| Crystal | Space group | Case | Theory | Remark | Ionization potential (IP) [eV] |
|---|---|---|---|---|---|
| WTiO4 | P2_1/c, No. 14 | (001) slab, d_slab = 5.0 Å | r2SCAN | - | 5.0 |
| Mo3S4SeTe | Cm, No. 8 | 2D sheet, N = 3 layers | HSEsol | doubtful | 4.6 |